Calculated properties

PET-OMat-S (machine-learned potential) gives Sr2Pt3Zn6 (P-62m) a shear modulus (Hill average) of 22.30 GPa, a Young's modulus (Hill average) of 59.46 GPa, an elastic constant C11 of 101.8 GPa, an elastic constant C12 of 52.99 GPa, an elastic constant C13 of 38.47 GPa and an elastic constant C33 of 79.73 GPa.

optB88-vdW predicts that Nb2V3Tl (Amm2) (remark: doubtful: it includes the strain energy of another functional's geometry) has an energy of mixing from V5Tl and Nb5Tl in the Cmmm structure of 62.05 meV/atom.

In experiments on Ag2In2SiS6 (Cc), the optical gap is 2.0 eV (single crystal, 300 K). HSE06 gives Ag2In2SiS6 (Cc) a calculated widest gap near the Fermi level of 2.201 eV and a calculated gap between filled and empty levels of 2.201 eV.

r2SCAN predicts that lithium at the gold position (16-fold site) in Au6Cu7 (R-3m) (substitution level 1/24) has a lattice constant a of 4.949 Å, a lattice constant c of 26.24 Å, a mean distance from the doped site to its 16 nearest neighbours of 2.848 Å and a change in volume per atom of -0.250 %.

r2SCAN gives a (1 0 0)-oriented surface of Fe2TlSe2 (I4/mmm) (3.6 Å thick film) a magnetic moment of 1.3 μB/atom.

r2SCAN gives a (1 1 0)-oriented surface of CaV3O8 (C2/m) (14.0 Å thick film) a mean distance to the nearest neighbour of 1.740 Å, a distance between the film's outermost nuclei of 12.09 Å and a shortest distance between two atoms of 1.598 Å.

optPBE-vdW predicts that a neutral Hf-on-Sc antisite in LuScHfO5 (Cmc21) (32-atom cell, from the pure elements) (remark: doubtful: it includes the strain energy of another functional's geometry) has a formation energy of 2.2 eV.

HSE06 predicts that LiTl (Pm-3m) has a density of states within about 0.2 eV of the Fermi level of 0.302 states/eV per atom and a mean Fermi velocity of 14.60 10⁵ m/s.